Relaxed structures from a DFT study of an adatom of H on free-standing monolayer WSi2N4

They can include metastable forms and reference structures, such as a clean host or a free molecule. Learned potentials proposed many of the starting structures, and made any amorphous part.

A slab (HN144Si72W36, charge +1), relaxed in HSE06:
253
Lattice="17.3367 0 0 -8.6683 15.014 0 0 0 23" pbc="T T F"
N 1.446 0.834 7.492
N 4.334 0.834 7.496
N 7.224 0.834 7.496
N 10.113 0.834 7.496
N 13.001 0.834 7.492
N 15.892 0.834 7.491
N 0.001 3.337 7.492
N 2.89 3.337 7.496
N 5.779 3.337 7.497
N 8.668 3.337 7.497
N 11.557 3.337 7.496
N 14.447 3.337 7.492
N -1.445 5.84 7.493
N 1.445 5.839 7.496
N 4.334 5.839 7.497
N 7.224 5.839 7.497
N 10.113 5.839 7.497
N 13.002 5.839 7.496
N -2.89 8.341 7.495
N 0 8.341 7.495
N 2.89 8.341 7.497
N 5.779 8.341 7.497
N 8.668 8.341 7.497
N 11.557 8.341 7.496
N -4.334 10.843 7.495
N -1.445 10.843 7.495
N 1.445 10.843 7.495
N 4.334 10.843 7.496
N 7.224 10.843 7.495
N 10.113 10.843 7.496
N -5.778 13.345 7.493
N -2.889 13.346 7.495
N 0 13.346 7.495
N 2.888 13.345 7.493
N 5.778 13.345 7.492
N 8.669 13.345 7.492
Si 0.001 1.669 7.973
Si 2.891 1.669 7.98
Si 5.78 1.669 7.982
Si 8.668 1.669 7.982
Si 11.557 1.669 7.979
Si 14.446 1.669 7.973
Si -1.445 4.172 7.975
Si 1.446 4.171 7.98
Si 4.335 4.171 7.983
Si 7.224 4.171 7.983
Si 10.112 4.171 7.982
Si 13.001 4.171 7.98
Si -2.89 6.674 7.981
Si 0 6.674 7.981
Si 2.89 6.673 7.983
Si 5.779 6.673 7.983
Si 8.668 6.673 7.983
Si 11.557 6.673 7.983
Si -4.334 9.175 7.982
Si -1.445 9.176 7.981
Si 1.445 9.175 7.982
Si 4.334 9.174 7.983
Si 7.224 9.174 7.982
Si 10.113 9.174 7.982
Si -5.778 11.677 7.98
Si -2.889 11.677 7.981
Si 0 11.677 7.981
Si 2.889 11.677 7.98
Si 5.779 11.676 7.979
Si 8.668 11.676 7.979
Si -7.222 14.179 7.975
Si -4.333 14.18 7.98
Si -1.445 14.18 7.982
Si 1.444 14.18 7.98
Si 4.333 14.179 7.974
Si 7.224 14.178 7.973
N 0.002 1.67 9.712
N 2.888 1.67 9.719
N 5.778 1.669 9.72
N 8.669 1.669 9.72
N 11.559 1.67 9.719
N 14.445 1.67 9.712
N -1.445 4.172 9.714
N 1.446 4.169 9.719
N 4.334 4.17 9.72
N 7.224 4.171 9.72
N 10.114 4.17 9.72
N 13.002 4.169 9.719
N -2.89 6.672 9.718
N 0 6.672 9.718
N 2.89 6.672 9.72
N 5.779 6.673 9.72
N 8.668 6.673 9.72
N 11.557 6.672 9.72
N -4.335 9.175 9.719
N -1.445 9.175 9.719
N 1.445 9.175 9.719
N 4.335 9.175 9.72
N 7.224 9.176 9.72
N 10.112 9.175 9.72
N -5.779 11.677 9.718
N -2.89 11.678 9.718
N 0 11.678 9.718
N 2.89 11.677 9.718
N 5.781 11.678 9.719
N 8.666 11.678 9.719
N -7.223 14.179 9.713
N -4.334 14.18 9.718
N -1.445 14.18 9.719
N 1.445 14.18 9.718
N 4.333 14.179 9.713
N 7.224 14.178 9.712
W 0.003 -0.001 10.947
W -1.445 2.506 10.947
W 5.776 15.012 10.947
W 2.89 0 10.958
W 5.779 0 10.96
W 8.668 0 10.96
W 11.557 0 10.958
W 1.446 2.503 10.96
W 4.335 2.503 10.962
W 7.224 2.503 10.961
W 10.113 2.503 10.961
W 13.001 2.503 10.96
W -2.89 5.005 10.958
W 0.001 5.006 10.958
W 2.89 5.005 10.962
W 5.779 5.005 10.962
W 8.668 5.005 10.962
W 11.557 5.005 10.962
W -4.334 7.507 10.96
W -1.445 7.507 10.96
W 1.445 7.507 10.961
W 4.334 7.507 10.962
W 7.224 7.507 10.962
W 10.113 7.507 10.962
W -5.779 10.009 10.96
W -2.889 10.009 10.96
W 0 10.009 10.96
W 2.889 10.009 10.96
W 5.779 10.009 10.962
W 8.668 10.009 10.961
W -7.223 12.511 10.958
W -4.334 12.511 10.959
W -1.445 12.512 10.96
W 1.445 12.511 10.959
W 4.334 12.51 10.958
W 7.224 12.511 10.96
N -0.021 1.656 12.198
N 2.888 1.667 12.205
N 5.779 1.668 12.203
N 8.669 1.668 12.203
N 11.559 1.667 12.204
N 14.469 1.656 12.198
N -1.444 4.166 12.198
N 1.442 4.17 12.205
N 4.334 4.17 12.204
N 7.224 4.17 12.204
N 10.114 4.17 12.204
N 13.005 4.17 12.205
N -2.889 6.671 12.202
N 0 6.672 12.202
N 2.889 6.673 12.204
N 5.779 6.673 12.204
N 8.668 6.673 12.204
N 11.558 6.673 12.204
N -4.334 9.175 12.202
N -1.445 9.175 12.202
N 1.445 9.175 12.203
N 4.334 9.176 12.204
N 7.224 9.176 12.204
N 10.113 9.176 12.203
N -5.78 11.678 12.202
N -2.89 11.678 12.202
N 0 11.678 12.202
N 2.89 11.678 12.202
N 5.778 11.68 12.204
N 8.669 11.68 12.204
N -7.227 14.182 12.198
N -4.335 14.18 12.202
N -1.445 14.18 12.202
N 1.446 14.18 12.202
N 4.338 14.182 12.197
N 7.223 14.205 12.199
Si 0.073 1.712 13.89
Si 2.909 1.673 13.936
Si 5.783 1.669 13.937
Si 8.664 1.669 13.937
Si 11.538 1.672 13.936
Si 14.373 1.711 13.889
Si -1.445 4.183 13.924
Si 1.458 4.185 13.937
Si 4.34 4.174 13.938
Si 7.224 4.172 13.938
Si 10.107 4.174 13.938
Si 12.989 4.185 13.937
Si -2.89 6.678 13.936
Si 0.001 6.678 13.936
Si 2.892 6.676 13.938
Si 5.78 6.672 13.939
Si 8.667 6.672 13.939
Si 11.555 6.676 13.938
Si -4.333 9.175 13.937
Si -1.445 9.177 13.936
Si 1.444 9.175 13.937
Si 4.333 9.171 13.938
Si 7.224 9.169 13.938
Si 10.115 9.171 13.937
Si -5.775 11.674 13.935
Si -2.888 11.677 13.936
Si -0.001 11.677 13.936
Si 2.886 11.674 13.935
Si 5.773 11.658 13.936
Si 8.674 11.658 13.936
Si 7.223 14.096 13.891
Si -7.213 14.174 13.924
Si -4.329 14.178 13.935
Si -1.445 14.179 13.937
Si 1.44 14.178 13.935
Si 4.324 14.173 13.924
N 1.448 0.834 14.43
N 4.338 0.832 14.43
N 7.224 0.833 14.428
N 10.109 0.832 14.43
N 13 0.834 14.429
N 0.001 3.34 14.431
N 2.891 3.337 14.43
N 5.78 3.336 14.429
N 8.668 3.336 14.429
N 11.556 3.337 14.43
N 14.446 3.339 14.431
N -1.445 5.838 14.426
N 1.445 5.843 14.431
N 4.334 5.839 14.429
N 7.224 5.839 14.429
N 10.113 5.84 14.429
N 13.002 5.843 14.43
N -2.889 8.342 14.427
N -0.001 8.342 14.427
N 2.888 8.342 14.429
N 5.778 8.341 14.429
N 8.669 8.34 14.429
N 11.559 8.342 14.428
N -4.333 10.843 14.427
N -1.445 10.843 14.426
N 1.444 10.843 14.427
N 4.331 10.841 14.43
N 7.223 10.841 14.429
N 10.117 10.84 14.43
N -5.779 13.346 14.426
N -2.889 13.345 14.427
N 0 13.345 14.427
N 2.89 13.346 14.426
N 5.777 13.342 14.429
N 8.67 13.343 14.429
N 15.891 0.836 14.483
H 15.89 0.839 15.509

A slab (HN144Si72W36, net moment 1 μB), relaxed in HSE06:
253
Lattice="17.3367 0 0 -8.6683 15.014 0 0 0 23" pbc="T T F"
N 1.444 0.834 7.016
N 4.333 0.835 7.018
N 7.224 0.835 7.017
N 10.114 0.834 7.018
N 13.003 0.834 7.016
N 15.892 0.841 6.995
N 0 3.338 7.014
N 2.889 3.336 7.018
N 5.779 3.337 7.016
N 8.668 3.337 7.016
N 11.558 3.336 7.018
N 14.447 3.338 7.014
N -1.445 5.84 7.013
N 1.445 5.839 7.015
N 4.335 5.838 7.017
N 7.224 5.839 7.016
N 10.112 5.838 7.017
N 13.002 5.839 7.015
N -2.889 8.341 7.013
N 0 8.341 7.013
N 2.89 8.341 7.015
N 5.779 8.342 7.018
N 8.668 8.342 7.018
N 11.557 8.341 7.015
N -4.333 10.843 7.013
N -1.445 10.843 7.013
N 1.444 10.843 7.013
N 4.333 10.842 7.014
N 7.224 10.844 7.016
N 10.114 10.842 7.014
N -5.777 13.345 7.014
N -2.889 13.346 7.015
N 0 13.346 7.015
N 2.888 13.345 7.014
N 5.773 13.342 6.995
N 8.674 13.342 6.995
Si -0.002 1.669 7.506
Si 2.888 1.667 7.511
Si 5.778 1.669 7.51
Si 8.669 1.669 7.51
Si 11.559 1.667 7.511
Si 14.449 1.669 7.506
Si -1.445 4.172 7.506
Si 1.444 4.171 7.509
Si 4.334 4.17 7.51
Si 7.224 4.171 7.51
Si 10.113 4.17 7.51
Si 13.003 4.171 7.509
Si -2.89 6.673 7.507
Si 0 6.673 7.507
Si 2.89 6.673 7.509
Si 5.779 6.673 7.51
Si 8.668 6.673 7.51
Si 11.557 6.673 7.509
Si -4.334 9.175 7.507
Si -1.445 9.175 7.506
Si 1.444 9.175 7.507
Si 4.334 9.175 7.509
Si 7.224 9.177 7.511
Si 10.113 9.175 7.509
Si -5.778 11.677 7.506
Si -2.889 11.677 7.507
Si 0 11.677 7.507
Si 2.888 11.677 7.506
Si 5.777 11.679 7.506
Si 8.67 11.679 7.506
Si -7.224 14.178 7.506
Si -4.334 14.18 7.509
Si -1.445 14.18 7.509
Si 1.445 14.18 7.509
Si 4.335 14.178 7.506
Si 7.224 14.18 7.469
N -0.004 1.674 9.241
N 2.886 1.666 9.245
N 5.778 1.669 9.244
N 8.669 1.669 9.244
N 11.561 1.666 9.245
N 14.451 1.674 9.241
N -1.445 4.176 9.24
N 1.444 4.171 9.243
N 4.334 4.17 9.244
N 7.224 4.171 9.244
N 10.113 4.17 9.244
N 13.003 4.171 9.243
N -2.889 6.675 9.24
N 0 6.675 9.24
N 2.89 6.673 9.242
N 5.78 6.674 9.244
N 8.668 6.674 9.244
N 11.558 6.673 9.242
N -4.333 9.174 9.24
N -1.445 9.175 9.24
N 1.443 9.174 9.24
N 4.334 9.175 9.243
N 7.224 9.179 9.245
N 10.114 9.175 9.243
N -5.775 11.675 9.24
N -2.888 11.677 9.24
N -0.002 11.677 9.24
N 2.885 11.675 9.24
N 5.772 11.678 9.241
N 8.675 11.678 9.241
N -7.22 14.174 9.241
N -4.334 14.179 9.243
N -1.445 14.18 9.242
N 1.445 14.179 9.243
N 4.331 14.174 9.241
N 7.223 14.18 9.193
W 5.779 0 10.483
W 8.668 0 10.483
W -1.445 2.509 10.481
W 1.439 2.503 10.484
W 4.331 2.5 10.485
W 7.224 2.502 10.485
W 10.116 2.5 10.485
W 13.008 2.503 10.484
W -2.889 5.008 10.482
W 0 5.008 10.482
W 2.889 5.005 10.483
W 5.779 5.005 10.485
W 8.669 5.005 10.485
W 11.558 5.005 10.483
W -4.333 7.507 10.483
W -1.445 7.508 10.482
W 1.444 7.507 10.483
W 4.334 7.507 10.483
W 7.224 7.511 10.485
W 10.113 7.507 10.483
W -5.776 10.008 10.482
W -2.888 10.009 10.482
W -0.001 10.009 10.482
W 2.887 10.008 10.482
W 5.775 10.014 10.484
W 8.672 10.014 10.484
W -7.218 12.508 10.481
W -4.332 12.51 10.482
W -1.445 12.511 10.483
W 1.442 12.51 10.482
W 4.328 12.508 10.481
W 7.224 12.535 10.474
W -5.781 15.009 10.484
W 2.891 15.009 10.484
W 5.799 15.003 10.474
W 8.648 15.003 10.473
N 7.224 14.18 11.61
N -0.013 1.663 11.722
N 2.883 1.665 11.725
N 5.778 1.667 11.726
N 8.669 1.667 11.726
N 11.564 1.665 11.725
N 14.46 1.663 11.722
N -1.445 4.176 11.721
N 1.444 4.172 11.722
N 4.333 4.17 11.726
N 7.224 4.171 11.727
N 10.114 4.17 11.726
N 13.003 4.172 11.722
N -2.889 6.674 11.724
N 0 6.674 11.724
N 2.889 6.673 11.725
N 5.779 6.674 11.726
N 8.668 6.674 11.726
N 11.558 6.673 11.725
N -4.333 9.175 11.724
N -1.445 9.175 11.724
N 1.443 9.175 11.724
N 4.332 9.175 11.722
N 7.224 9.182 11.725
N 10.115 9.175 11.722
N -5.775 11.675 11.721
N -2.888 11.677 11.724
N -0.001 11.677 11.724
N 2.885 11.675 11.721
N 5.777 11.692 11.722
N 8.67 11.692 11.722
N -7.235 14.171 11.722
N -4.333 14.179 11.722
N -1.445 14.18 11.725
N 1.444 14.179 11.722
N 4.345 14.171 11.722
Si -0.016 1.645 13.457
Si 14.463 1.645 13.457
Si 2.882 1.664 13.46
Si 5.777 1.667 13.46
Si 8.67 1.667 13.46
Si 11.565 1.664 13.46
Si -1.445 4.165 13.457
Si 1.44 4.166 13.456
Si 4.332 4.169 13.46
Si 7.224 4.171 13.461
Si 10.115 4.169 13.46
Si 13.007 4.166 13.456
Si -2.889 6.671 13.459
Si 0 6.671 13.459
Si 2.889 6.673 13.459
Si 5.779 6.675 13.46
Si 8.668 6.675 13.46
Si 11.558 6.673 13.459
Si -4.335 9.176 13.459
Si -1.445 9.175 13.459
Si 1.446 9.176 13.459
Si 4.336 9.181 13.456
Si 7.224 9.184 13.46
Si 10.111 9.181 13.456
Si -5.784 11.68 13.457
Si -2.891 11.678 13.459
Si 0.001 11.678 13.459
Si 2.894 11.681 13.457
Si 5.791 11.703 13.457
Si 8.656 11.703 13.457
Si -7.252 14.178 13.457
Si -4.341 14.179 13.456
Si -1.445 14.18 13.459
Si 1.451 14.179 13.456
Si 4.362 14.177 13.457
N 4.331 0.833 13.95
N 10.117 0.833 13.95
N -0.001 3.328 13.939
N 2.887 3.334 13.95
N 11.56 3.334 13.95
N 14.448 3.328 13.939
N -1.445 5.836 13.95
N 1.444 5.836 13.95
N 13.003 5.836 13.95
N 2.891 8.343 13.95
N 5.78 8.345 13.95
N 8.667 8.345 13.95
N 11.556 8.343 13.949
N -4.337 10.845 13.95
N 1.447 10.845 13.95
N 4.341 10.848 13.939
N 10.106 10.848 13.939
N -5.787 13.349 13.939
N -2.892 13.347 13.95
N 0.002 13.347 13.95
N 2.897 13.349 13.939
N 1.437 0.83 13.952
N 7.224 0.834 13.952
N 13.01 0.83 13.952
N 15.892 0.849 14.022
N 5.778 3.336 13.953
N 8.669 3.336 13.953
N 4.334 5.839 13.952
N 7.224 5.84 13.953
N 10.113 5.839 13.952
N -2.89 8.341 13.951
N 0 8.341 13.951
N -1.445 10.844 13.951
N 7.223 10.852 13.952
N 5.766 13.338 14.021
N 8.681 13.339 14.021
Si 7.223 14.18 14.532
H 7.223 14.18 16.005

A slab (HN144Si72W36, charge -1), relaxed in r2SCAN+rVV10:
253
Lattice="17.354 0 0 -8.677 15.029 0 0 0 23" pbc="T T F"
N 1.446 0.835 7.022
N 4.338 0.835 7.023
N 7.231 0.835 7.024
N 10.123 0.835 7.023
N 13.015 0.835 7.022
N 15.908 0.84 7.004
N 0 3.341 7.02
N 2.892 3.34 7.023
N 5.785 3.34 7.024
N 8.677 3.34 7.024
N 11.569 3.34 7.023
N 14.461 3.341 7.02
N -1.446 5.846 7.021
N 1.446 5.845 7.022
N 4.339 5.845 7.023
N 7.231 5.845 7.024
N 10.123 5.845 7.024
N 13.015 5.845 7.022
N -2.892 8.35 7.021
N 0 8.35 7.021
N 2.892 8.349 7.022
N 5.785 8.349 7.023
N 8.677 8.349 7.023
N 11.569 8.349 7.022
N -4.338 10.854 7.021
N -1.446 10.854 7.021
N 1.445 10.854 7.021
N 4.337 10.853 7.02
N 7.231 10.854 7.022
N 10.124 10.853 7.02
N -5.783 13.359 7.02
N -2.892 13.359 7.022
N -0.001 13.359 7.022
N 2.891 13.359 7.02
N 5.78 13.356 7.004
N 8.682 13.356 7.004
Si -0.002 1.669 7.524
Si 2.89 1.669 7.524
Si 5.784 1.669 7.523
Si 8.678 1.669 7.523
Si 11.571 1.669 7.524
Si 14.463 1.669 7.524
Si -1.446 4.174 7.521
Si 1.445 4.174 7.522
Si 4.337 4.174 7.523
Si 7.231 4.175 7.523
Si 10.124 4.174 7.523
Si 13.017 4.174 7.522
Si -2.892 6.679 7.521
Si 0 6.679 7.521
Si 2.892 6.68 7.522
Si 5.784 6.681 7.523
Si 8.677 6.681 7.523
Si 11.569 6.68 7.522
Si -4.339 9.185 7.521
Si -1.446 9.184 7.521
Si 1.446 9.185 7.521
Si 4.339 9.186 7.522
Si 7.231 9.187 7.524
Si 10.123 9.186 7.522
Si -5.786 11.69 7.521
Si -2.893 11.689 7.521
Si 0 11.689 7.521
Si 2.893 11.69 7.521
Si 5.785 11.691 7.524
Si 8.677 11.691 7.524
Si -7.233 14.193 7.524
Si -4.34 14.193 7.523
Si -1.446 14.194 7.522
Si 1.448 14.193 7.522
Si 4.34 14.193 7.524
Si 7.231 14.194 7.493
N 7.231 14.194 9.213
N -0.003 1.671 9.251
N 2.892 1.67 9.254
N 5.784 1.67 9.254
N 8.677 1.67 9.254
N 11.569 1.67 9.254
N 14.465 1.671 9.251
N -1.446 4.176 9.251
N 1.446 4.174 9.253
N 4.338 4.174 9.254
N 7.231 4.175 9.255
N 10.123 4.174 9.254
N 13.016 4.174 9.253
N -2.892 6.68 9.252
N 0 6.68 9.252
N 2.892 6.68 9.253
N 5.785 6.68 9.254
N 8.676 6.68 9.254
N 11.569 6.68 9.253
N -4.338 9.184 9.253
N -1.446 9.184 9.252
N 1.446 9.184 9.252
N 4.339 9.185 9.253
N 7.231 9.185 9.254
N 10.122 9.185 9.253
N -5.784 11.689 9.252
N -2.892 11.689 9.253
N -0.001 11.689 9.253
N 2.891 11.689 9.252
N 5.782 11.691 9.251
N 8.679 11.692 9.251
N -7.232 14.191 9.251
N -4.34 14.194 9.253
N -1.446 14.194 9.253
N 1.447 14.194 9.253
N 4.339 14.191 9.251
W 2.887 -0.001 10.505
W 5.783 -0.001 10.504
W 8.678 -0.001 10.504
W 11.574 -0.001 10.505
W -1.446 2.503 10.503
W 1.443 2.501 10.505
W 4.336 2.504 10.506
W 7.231 2.505 10.505
W 10.125 2.504 10.506
W 13.018 2.501 10.505
W -2.892 5.009 10.503
W 0 5.009 10.503
W 2.891 5.009 10.504
W 5.784 5.01 10.505
W 8.677 5.01 10.505
W 11.57 5.009 10.504
W -4.339 7.515 10.504
W -1.446 7.514 10.504
W 1.446 7.515 10.504
W 4.338 7.516 10.504
W 7.231 7.517 10.506
W 10.123 7.516 10.504
W -5.786 10.02 10.504
W -2.893 10.019 10.504
W 0 10.019 10.504
W 2.893 10.02 10.503
W 5.786 10.024 10.505
W 8.675 10.024 10.505
W -7.233 12.525 10.503
W -4.34 12.525 10.504
W -1.446 12.524 10.504
W 1.447 12.524 10.504
W 4.34 12.525 10.503
W 7.231 12.554 10.499
W 5.81 15.014 10.499
W 8.651 15.014 10.499
N 7.231 14.194 11.69
N -0.011 1.66 11.757
N 2.889 1.668 11.756
N 5.784 1.669 11.756
N 8.677 1.669 11.756
N 11.572 1.668 11.756
N 14.472 1.661 11.757
N -1.446 4.176 11.753
N 1.446 4.175 11.754
N 4.338 4.175 11.756
N 7.231 4.175 11.756
N 10.124 4.175 11.756
N 13.015 4.175 11.754
N -2.892 6.68 11.755
N 0 6.68 11.754
N 2.892 6.68 11.755
N 5.784 6.68 11.756
N 8.677 6.68 11.756
N 11.569 6.68 11.755
N -4.338 9.184 11.755
N -1.446 9.184 11.755
N 1.446 9.184 11.755
N 4.338 9.184 11.754
N 7.231 9.188 11.757
N 10.123 9.184 11.754
N -5.783 11.689 11.753
N -2.892 11.689 11.755
N 0 11.689 11.755
N 2.891 11.688 11.753
N 5.788 11.703 11.758
N 8.674 11.703 11.758
N -7.245 14.19 11.758
N -4.339 14.194 11.754
N -1.446 14.194 11.755
N 1.446 14.194 11.754
N 4.352 14.19 11.758
Si -0.016 1.648 13.484
Si 14.478 1.648 13.485
Si 2.883 1.665 13.489
Si 5.782 1.668 13.488
Si 8.68 1.668 13.488
Si 11.578 1.665 13.489
Si -1.446 4.168 13.487
Si 1.441 4.17 13.485
Si 4.335 4.173 13.488
Si 7.231 4.175 13.488
Si 10.126 4.173 13.488
Si 13.021 4.17 13.485
Si -2.892 6.678 13.487
Si -0.001 6.678 13.487
Si 2.891 6.68 13.487
Si 5.784 6.683 13.488
Si 8.677 6.683 13.488
Si 11.57 6.68 13.487
Si -4.34 9.186 13.487
Si -1.446 9.184 13.487
Si 1.448 9.186 13.487
Si 4.34 9.192 13.485
Si 7.231 9.195 13.489
Si 10.121 9.192 13.486
Si -5.791 11.693 13.487
Si -2.895 11.69 13.487
Si 0.002 11.69 13.487
Si 2.898 11.693 13.487
Si 5.795 11.714 13.484
Si 8.666 11.714 13.485
Si -7.258 14.191 13.484
Si -4.346 14.192 13.486
Si -1.446 14.193 13.488
Si 1.453 14.192 13.486
Si 4.365 14.191 13.485
N 1.44 0.832 13.989
N 4.336 0.835 13.985
N 7.231 0.835 13.985
N 10.126 0.834 13.985
N 13.022 0.831 13.989
N 0 3.335 13.977
N 2.89 3.338 13.985
N 5.784 3.34 13.986
N 8.677 3.34 13.986
N 11.571 3.338 13.985
N 14.461 3.335 13.977
N -1.446 5.843 13.985
N 1.446 5.843 13.985
N 4.338 5.845 13.985
N 7.231 5.845 13.986
N 10.123 5.845 13.985
N 13.015 5.843 13.985
N -2.893 8.349 13.985
N 0 8.349 13.985
N 2.893 8.35 13.985
N 5.785 8.352 13.985
N 8.676 8.352 13.985
N 11.568 8.35 13.985
N -4.34 10.855 13.985
N -1.446 10.855 13.985
N 1.447 10.855 13.985
N 4.343 10.857 13.977
N 7.231 10.862 13.989
N 10.119 10.857 13.977
N -5.789 13.362 13.977
N -2.894 13.36 13.985
N 0.001 13.36 13.985
N 2.896 13.362 13.977
N 15.907 0.864 14.061
N 5.76 13.345 14.061
N 8.701 13.346 14.061
Si 7.231 14.194 14.515
H 7.23 14.194 15.996

A slab (HN144Si72W36, charge -1), relaxed in HSE06:
253
Lattice="17.3367 0 0 -8.6683 15.014 0 0 0 23" pbc="T T F"
N 1.445 0.834 7.031
N 4.334 0.834 7.033
N 7.224 0.834 7.033
N 10.113 0.834 7.033
N 13.002 0.834 7.031
N 15.892 0.84 7.013
N 0 3.338 7.03
N 2.89 3.336 7.033
N 5.779 3.337 7.034
N 8.668 3.337 7.034
N 11.558 3.336 7.033
N 14.447 3.338 7.029
N -1.445 5.84 7.031
N 1.445 5.839 7.032
N 4.334 5.839 7.033
N 7.224 5.839 7.034
N 10.113 5.839 7.033
N 13.002 5.839 7.032
N -2.889 8.341 7.031
N 0 8.341 7.031
N 2.889 8.341 7.032
N 5.779 8.341 7.033
N 8.668 8.341 7.033
N 11.558 8.341 7.032
N -4.334 10.843 7.031
N -1.445 10.843 7.032
N 1.444 10.843 7.031
N 4.333 10.842 7.03
N 7.224 10.843 7.031
N 10.114 10.842 7.03
N -5.778 13.345 7.03
N -2.889 13.346 7.032
N 0 13.346 7.032
N 2.888 13.345 7.03
N 5.774 13.343 7.013
N 8.673 13.343 7.013
Si -0.002 1.667 7.534
Si 2.887 1.667 7.534
Si 5.778 1.668 7.533
Si 8.669 1.668 7.533
Si 11.56 1.667 7.534
Si 14.449 1.667 7.534
Si -1.445 4.169 7.531
Si 1.443 4.169 7.533
Si 4.333 4.17 7.533
Si 7.224 4.171 7.533
Si 10.114 4.17 7.533
Si 13.004 4.169 7.533
Si -2.889 6.672 7.531
Si 0 6.672 7.531
Si 2.889 6.673 7.532
Si 5.779 6.674 7.533
Si 8.668 6.674 7.533
Si 11.558 6.673 7.532
Si -4.335 9.176 7.531
Si -1.445 9.175 7.531
Si 1.445 9.176 7.531
Si 4.334 9.177 7.533
Si 7.224 9.178 7.534
Si 10.113 9.177 7.533
Si -5.78 11.678 7.531
Si -2.89 11.678 7.532
Si 0 11.678 7.532
Si 2.89 11.678 7.531
Si 5.779 11.68 7.534
Si 8.668 11.68 7.534
Si -7.226 14.179 7.534
Si -4.336 14.179 7.533
Si -1.445 14.18 7.532
Si 1.446 14.179 7.533
Si 4.336 14.179 7.534
Si 7.223 14.18 7.503
N 7.223 14.18 9.222
N -0.003 1.669 9.26
N 2.889 1.668 9.264
N 5.778 1.668 9.264
N 8.669 1.668 9.264
N 11.558 1.668 9.264
N 14.45 1.669 9.26
N -1.445 4.172 9.261
N 1.444 4.17 9.263
N 4.334 4.17 9.264
N 7.224 4.171 9.264
N 10.113 4.17 9.264
N 13.003 4.17 9.263
N -2.889 6.673 9.262
N 0 6.673 9.262
N 2.889 6.673 9.263
N 5.779 6.673 9.264
N 8.668 6.673 9.264
N 11.558 6.673 9.263
N -4.334 9.175 9.262
N -1.445 9.175 9.262
N 1.444 9.175 9.262
N 4.335 9.176 9.263
N 7.224 9.175 9.264
N 10.112 9.176 9.263
N -5.778 11.677 9.261
N -2.889 11.677 9.262
N 0 11.677 9.262
N 2.888 11.677 9.261
N 5.776 11.68 9.26
N 8.671 11.68 9.26
N -7.225 14.176 9.26
N -4.335 14.18 9.263
N -1.445 14.18 9.263
N 1.446 14.18 9.263
N 4.335 14.176 9.26
W 2.884 0 10.506
W 5.777 -0.001 10.505
W 8.67 -0.001 10.505
W 11.563 0 10.506
W -1.445 2.5 10.504
W 1.442 2.498 10.506
W 4.332 2.501 10.507
W 7.224 2.502 10.506
W 10.115 2.501 10.507
W 13.005 2.498 10.506
W -2.889 5.003 10.505
W 0 5.003 10.505
W 2.888 5.004 10.505
W 5.779 5.005 10.506
W 8.669 5.005 10.506
W 11.559 5.004 10.505
W -4.334 7.507 10.505
W -1.445 7.507 10.505
W 1.445 7.507 10.505
W 4.334 7.508 10.505
W 7.224 7.509 10.507
W 10.113 7.508 10.505
W -5.78 10.01 10.505
W -2.89 10.009 10.505
W 0 10.009 10.505
W 2.89 10.01 10.505
W 5.781 10.014 10.506
W 8.666 10.014 10.506
W -7.226 12.513 10.504
W -4.335 12.512 10.505
W -1.445 12.512 10.505
W 1.446 12.512 10.505
W 4.336 12.513 10.504
W 7.223 12.541 10.499
W 5.804 14.999 10.5
W 8.643 14.999 10.499
N 2.887 1.667 11.749
N 5.778 1.668 11.748
N 8.669 1.668 11.748
N 11.56 1.667 11.749
N -1.445 4.172 11.746
N 1.445 4.171 11.746
N 4.333 4.171 11.748
N 7.224 4.171 11.749
N 10.114 4.171 11.748
N 13.002 4.171 11.746
N -2.889 6.673 11.747
N 0 6.673 11.747
N 2.889 6.673 11.747
N 5.778 6.674 11.748
N 8.669 6.674 11.748
N 11.558 6.673 11.747
N -4.334 9.175 11.747
N -1.445 9.175 11.747
N 1.445 9.175 11.747
N 4.334 9.175 11.746
N 7.224 9.178 11.749
N 10.113 9.175 11.746
N -5.778 11.677 11.746
N -2.889 11.677 11.747
N 0 11.677 11.747
N 2.888 11.677 11.746
N -4.334 14.18 11.746
N -1.445 14.18 11.747
N 1.445 14.18 11.746
N 7.223 14.18 11.683
N -0.01 1.658 11.75
N 14.458 1.658 11.75
N 5.782 11.692 11.75
N 8.665 11.692 11.75
N -7.238 14.176 11.75
N 4.348 14.176 11.75
Si -0.016 1.647 13.477
Si 14.463 1.647 13.477
Si 2.88 1.663 13.481
Si 5.776 1.667 13.48
Si 8.671 1.667 13.48
Si 11.567 1.663 13.481
Si -1.445 4.163 13.479
Si 1.44 4.165 13.478
Si 4.331 4.169 13.48
Si 7.224 4.171 13.48
Si 10.116 4.169 13.48
Si 13.008 4.165 13.478
Si -2.889 6.671 13.479
Si 0 6.671 13.479
Si 2.889 6.673 13.479
Si 5.779 6.676 13.48
Si 8.668 6.676 13.48
Si 11.558 6.673 13.479
Si -4.336 9.177 13.479
Si -1.445 9.175 13.479
Si 1.446 9.177 13.479
Si 4.336 9.182 13.478
Si 7.224 9.186 13.481
Si 10.111 9.182 13.478
Si -5.785 11.681 13.479
Si -2.892 11.678 13.479
Si 0.002 11.678 13.479
Si 2.896 11.681 13.479
Si 5.789 11.703 13.477
Si 8.658 11.703 13.477
Si -7.251 14.177 13.477
Si -4.341 14.178 13.478
Si -1.445 14.179 13.479
Si 1.452 14.178 13.478
Si 4.361 14.177 13.477
N 1.439 0.831 13.982
N 4.332 0.834 13.977
N 7.224 0.834 13.978
N 10.115 0.834 13.978
N 13.009 0.831 13.982
N 0 3.332 13.97
N 2.888 3.335 13.977
N 5.778 3.336 13.978
N 8.669 3.336 13.978
N 11.559 3.335 13.977
N 14.447 3.332 13.97
N -1.445 5.837 13.977
N 1.445 5.838 13.977
N 4.334 5.839 13.978
N 7.224 5.839 13.978
N 10.113 5.839 13.978
N 13.002 5.838 13.977
N -2.89 8.341 13.977
N 0 8.341 13.977
N 2.891 8.342 13.977
N 5.78 8.343 13.977
N 8.667 8.343 13.977
N 11.557 8.342 13.977
N -4.336 10.844 13.977
N -1.445 10.844 13.977
N 1.446 10.844 13.977
N 4.338 10.846 13.97
N 10.109 10.846 13.97
N 7.223 10.85 13.982
N -5.783 13.348 13.97
N -2.891 13.347 13.977
N 0.001 13.347 13.977
N 2.893 13.348 13.97
N 15.892 0.864 14.057
N 5.753 13.331 14.057
N 8.694 13.331 14.057
Si 7.223 14.18 14.506
H 7.223 14.18 15.987
